DFT results

orthorhombic yttrium tungsten nitride Y2WN4 (space group Pnma); r2SCAN, Reuss's bound at 300 K; Reuss bulk modulus at 300 K by r2SCAN 128.3 GPa
orthorhombic CoTe2; r2SCAN, Reuss's bound at 300 K; Reuss bulk modulus at 300 K by r2SCAN 70.6 GPa
Tl5VO5 (space group P1); r2SCAN+rVV10, Reuss's bound at 300 K; Reuss bulk modulus at 300 K by r2SCAN 22.8 GPa
tetragonal MnCu intermetallic (space group P4/nmm); r2SCAN, Reuss's bound at 300 K; Reuss bulk modulus at 300 K by r2SCAN 106.4 GPa
orthorhombic zirconium tin oxide ZrSn3O8 (space group Immm); r2SCAN, Reuss's bound at 300 K; Reuss bulk modulus at 300 K by r2SCAN 198.3 GPa
BaCaLa2O2F6 (space group R3m); r2SCAN, Reuss's bound at 300 K; Reuss bulk modulus at 300 K by r2SCAN 85.1 GPa
tetragonal niobium nickel germanide Nb4NiGe (space group I422); r2SCAN, Reuss's bound at 300 K; Reuss bulk modulus at 300 K by r2SCAN 192.3 GPa
rhombohedral GaBeBO4 (space group R-3); r2SCAN, Reuss's bound at 300 K; Reuss bulk modulus at 300 K by r2SCAN 165.0 GPa
Ti6PdAs (space group Pm-3); r2SCAN, Reuss's bound at 300 K; Reuss bulk modulus at 300 K by r2SCAN 133.9 GPa
cubic promethium palladium phosphide Pm3Pd20P6 (space group Fm-3m); r2SCAN, Reuss's bound at 300 K; Reuss bulk modulus at 300 K by r2SCAN 150.9 GPa
CoBO3 (space group R-3c); r2SCAN, Reuss's bound at 300 K; Reuss bulk modulus at 300 K by r2SCAN 224.6 GPa
monoclinic Sc4Y2Si6O21 (space group C2/m); r2SCAN, Reuss's bound at 300 K; Reuss bulk modulus at 300 K by r2SCAN 157.5 GPa